DFT results

Task: estimate the rev-vdW-DF2 result for an ordered monolayer of the carboxylic acid C9H18O2 (R-COOH → RCOO* + ½ H2, R = octyl) on unmodified ruthenium (10$\bar{1}$0) (grafting density 4.36 molecules/nm², 1 per simulation cell) (remark: not checked against measurements).
Answer: reaction energy per molecule (from the uncoated surface and the gas, negative if favourable) -2.44 eV, reaction energy per area (from the uncoated surface and the gas, negative if favourable) -10.6 eV/nm² and work function of the uncoated surface 5.04 eV

Task: estimate the r2SCAN+rVV10 on rev-vdW-DF2 geometries result for an ordered monolayer of the phosphonic acid C11H23O3P (R-PO(OH)2 → RPO3H* + ½ H2, R = undec-10-enyl) on unmodified silver (111) (grafting density 4.63 molecules/nm², 1 per simulation cell) (remark: not checked against measurements).
Answer: reaction energy per molecule (from the uncoated surface and the gas, negative if favourable) -2.19 eV and work function of the uncoated surface 4.53 eV

Q: What does BEEF-vdW on rev-vdW-DF2 geometries give for an ordered monolayer of the carboxylic acid C12H24O3 (R-COOH → RCOO* + ½ H2, R = 11-hydroxyundecyl) on unmodified cobalt (0001) (grafting density 5.44 molecules/nm², 2 per simulation cell) (remark: not checked against measurements)?
A: The reaction energy per molecule (from the uncoated surface and the gas, negative if favourable) is -1.36 eV and the work function of the uncoated surface is 5.14 eV.

Task: estimate the rev-vdW-DF2 result for an ordered monolayer of the carboxylic acid C13H26O2 (R-COOH → RCOO* + H*, R = dodecyl, H* on a surface anion) on bare tetragonal SrTiO3(001), SrO-ended (3.3 molecules per nm², 1 per cell) (remark: not checked against measurements).
Answer: reaction energy per molecule (from the uncoated surface and the gas, negative if favourable) -3.15 eV and reaction energy per area (from the uncoated surface and the gas, negative if favourable) -10.4 eV/nm²

Task: estimate the rev-vdW-DF2 result for an ordered monolayer of the phosphonic acid C6H7O3P (R-PO(OH)2 → RPO3* + H2, R = phenyl) on unmodified tantalum (110) (grafting density 5.21 molecules/nm², 2 per simulation cell) (remark: not checked against measurements).
Answer: reaction energy per molecule (from the uncoated surface and the gas, negative if favourable) -3.88 eV, reaction energy per area (from the uncoated surface and the gas, negative if favourable) -20.2 eV/nm² and work function of the uncoated surface 5.02 eV

Q: What does BEEF-vdW on rev-vdW-DF2 geometries give for an ordered monolayer of the phosphonic acid C18H39O3P (R-PO(OH)2 → RPO3* + H2, R = octadecyl) on unmodified platinum (111) (grafting density 5 molecules/nm², 1 per simulation cell) (remark: not checked against measurements)?
A: The reaction energy per molecule (from the uncoated surface and the gas, negative if favourable) is -0.13 eV and the work function of the uncoated surface is 5.92 eV.

Q: What does rev-vdW-DF2 give for an ordered monolayer of the silanetriol C6H7F9O3Si (O-H* + R-Si(OH)3 → O-Si(OH)2R* + H2O, R = 1H,1H,2H,2H-perfluorohexyl) on (0001)-oriented α-Al$_{2}$O$_{3}$ with a hydroxylated surface (15.3 bridging OH sites/nm²) (grafting density 2.56 molecules/nm², 1 per simulation cell) (remark: not checked against measurements; the silanes aren't cross-linked)?
A: The reaction energy per molecule (from the uncoated surface and the gas, negative if favourable) is -0.74 eV and the reaction energy per area (from the uncoated surface and the gas, negative if favourable) is -1.9 eV/nm².

Q: What does r2SCAN+rVV10 on rev-vdW-DF2 geometries give for an ordered monolayer of the phosphonic acid C12H11O3P (R-PO(OH)2 → RPO3H* + ½ H2, R = biphenyl-4-yl) on uncoated RuAl(110) substrate (grafting density 3.19 molecules/nm², 2 per simulation cell) (remark: not checked against measurements; r2SCAN+rVV10's magnetism here may be an artefact)?
A: The reaction energy per molecule (from the uncoated surface and the gas, negative if favourable) is -2.71 eV and the work function of the uncoated surface is 4.81 eV.

Q: What does optB88-vdW on rev-vdW-DF2 geometries give for an ordered monolayer of the phosphonic acid C10H6F17O3P (R-PO(OH)2 → RPO3H* + ½ H2, R = 1H,1H,2H,2H-perfluorodecyl) on bare WC(0001), ending in W (2.28 molecules per nm², 1 per cell) (remark: not checked against measurements)?
A: The reaction energy per molecule (from the uncoated surface and the gas, negative if favourable) is -3.70 eV.

Q: What does rev-vdW-DF2 give for an ordered monolayer of the thiol C11H24OS (R-SH → RS* + H*, R = 11-hydroxyundecyl, H* on a surface anion) on bare monoclinic ZrO2(-111) (4.51 molecules per nm², 2 per cell) (remark: not checked against measurements; protons moved, so the layer isn't quite the equation's product)?
A: The reaction energy per molecule (from the uncoated surface and the gas, negative if favourable) is -2.07 eV and the reaction energy per area (from the uncoated surface and the gas, negative if favourable) is -9.3 eV/nm².

Q: What does BEEF-vdW on rev-vdW-DF2 geometries give for an ordered monolayer of the silanetriol C11H26O4Si (O-H* + R-Si(OH)3 → O-Si(OH)2R* + H2O, R = 11-hydroxyundecyl) on OH-terminated 4H-SiC(0001), one OH per outermost Si atom (grafting density 3.49 molecules/nm², 2 per simulation cell) (remark: not checked against measurements; on the hexagonally stacked one of this polytype's two terraces; the silanes aren't cross-linked)?
A: The reaction energy per molecule (from the uncoated surface and the gas, negative if favourable) is -0.76 eV.

Q: What does rev-vdW-DF2 give for an ordered monolayer of C6H6O (R-OH → RO* + ½ H2, R = phenyl) on unmodified tungsten (110) (grafting density 3.54 molecules/nm², 1 per simulation cell) (remark: not checked against measurements)?
A: The reaction energy per molecule (from the uncoated surface and the gas, negative if favourable) is -1.85 eV, the reaction energy per area (from the uncoated surface and the gas, negative if favourable) is -6.5 eV/nm² and the work function of the uncoated surface is 5.06 eV.

Task: estimate the rev-vdW-DF2 result for an ordered monolayer of C6H6O (R-OH → RO* + H*, R = phenyl, H* on a surface anion) on uncoated GaN(10$\bar{1}$0) substrate (grafting density 4.06 molecules/nm², 2 per simulation cell) (remark: not checked against measurements).
Answer: reaction energy per molecule (from the uncoated surface and the gas, negative if favourable) -2.85 eV and reaction energy per area (from the uncoated surface and the gas, negative if favourable) -11.5 eV/nm²

Q: What does r2SCAN+rVV10 on rev-vdW-DF2 geometries give for an ordered monolayer of the carboxylic acid C5H10O2 (R-COOH → RCOO* + H*, R = butyl, H* on a surface anion) on unpassivated (10$\bar{1}$0) face of wurtzite ZnO (grafting density 3.98 molecules/nm², 2 per simulation cell) (remark: not checked against measurements)?
A: The reaction energy per molecule (from the uncoated surface and the gas, negative if favourable) is -2.53 eV.

Q: What does r2SCAN+rVV10 on rev-vdW-DF2 geometries give for an ordered monolayer of the phosphonic acid C12H11O3P (R-PO(OH)2 → RPO3H* + ½ H2, R = biphenyl-4-yl) on unmodified rhodium (111) (grafting density 4.02 molecules/nm², 2 per simulation cell) (remark: not checked against measurements)?
A: The reaction energy per molecule (from the uncoated surface and the gas, negative if favourable) is -2.58 eV and the work function of the uncoated surface is 5.24 eV.

Task: estimate the BEEF-vdW on rev-vdW-DF2 geometries result for an ordered monolayer of the carboxylic acid C8H8O2 (R-COOH → RCOO* + H*, R = benzyl, H* on a surface anion) on bare monoclinic WO3(001) (1.84 molecules per nm², 1 per cell) (remark: not checked against measurements; protons moved, so the layer isn't quite the equation's product).
Answer: reaction energy per molecule (from the uncoated surface and the gas, negative if favourable) -1.08 eV

Task: estimate the r2SCAN+rVV10 on rev-vdW-DF2 geometries result for an ordered monolayer of the thiol C6HF5S (R-SH → RS* + H*, R = pentafluorophenyl, H* on a surface anion) on bare SnO$_{2}$(110) in the rutile structure (grafting density 2.33 molecules/nm², 1 per simulation cell) (remark: not checked against measurements; sensitive to the slab's thickness).
Answer: reaction energy per molecule (from the uncoated surface and the gas, negative if favourable) -2.56 eV

Q: What does r2SCAN+rVV10 on rev-vdW-DF2 geometries give for an ordered monolayer of the phosphonic acid C11H23O3P (R-PO(OH)2 → RPO3H* + ½ H2, R = undec-10-enyl) on unmodified iridium (111) (grafting density 3.93 molecules/nm², 1 per simulation cell) (remark: not checked against measurements; a thicker slab probably binds a little more strongly)?
A: The reaction energy per molecule (from the uncoated surface and the gas, negative if favourable) is -2.32 eV.

Task: estimate the optB88-vdW on rev-vdW-DF2 geometries result for an ordered monolayer of the amine C12H27N (R-NH2 → RNH2*, R = dodecyl) on clean Ta-terminated θ-TaN(0001) (grafting density 4.48 molecules/nm², 1 per simulation cell) (remark: not checked against measurements; the uncoated surface has a lower, rebuilt form).
Answer: reaction energy per molecule (from the uncoated surface and the gas, negative if favourable) -2.45 eV

Q: What does optB88-vdW on rev-vdW-DF2 geometries give for an ordered monolayer of C6H6O (R-OH → RO* + H*, R = phenyl, H* on a surface anion) on bare AlN(10-10) (2.59 molecules per nm², 2 per cell) (remark: not checked against measurements)?
A: The reaction energy per molecule (from the uncoated surface and the gas, negative if favourable) is -4.08 eV.

Q: What does r2SCAN+rVV10 on rev-vdW-DF2 geometries give for an ordered monolayer of the carboxylic acid C7H6O2 (R-COOH → RCOO* + ½ H2, R = phenyl) on unmodified aluminum (111) (grafting density 3.63 molecules/nm², 1 per simulation cell) (remark: not checked against measurements; a thicker slab binds a little more weakly)?
A: The reaction energy per molecule (from the uncoated surface and the gas, negative if favourable) is -2.11 eV.